First-principles data

reaction Rh(EtCp)(cod)* → Rh(cyclo[C(CHCH3)CHCHCHCH])(cod)* + H* on Rh(211) precovered with 11.2 H per nm², 1.78 nm² cell, cod: 1,5-cyclooctadiene by harmonic transition-state theory on RPBE//rev-vdW-DF2 (remark: an adsorbate's ring lies on the surface, and has nearly left its metal; may be too fast, as any rise to the separated fragments isn't counted; the reactant is unbound in this method, so this means little) -> log10 of the forward rate constant in s⁻¹ (200 °C) 5.4, log10 of the forward rate constant in s⁻¹ (300 °C) 6.7, log10 of the forward rate constant in s⁻¹ (400 °C) 7.6